Calculations on SnSi8C in R3m with MACE-MPA-0 (machine-learned potential) yield a B_0 of 81 GPa.